DFT results

Within hybrid DFT (HSE06), tetragonal N2 Te1 Zr2 (I4/mmm) is found to have a theoretical energy gap of 0.4 eV.